[DFT (PBE)] BaPbTi2O6 [Pmm2], -1.6% biaxial strain in the (010) plane (remark: doubtful: it relaxed to a cell whose proportions differ from the given one's by over 8%): electron effective mass = 0.81 electron masses
[DFT-LDA] Ti2VMoN2 [Imm2], +2% uniaxial strain along [010]: density of states within about 0.2 eV of the Fermi level = 0.709 states/eV per atom, energy relative to the unstrained cell = 5.167 meV/atom, uniaxial stress, positive in tension = 7.605 GPa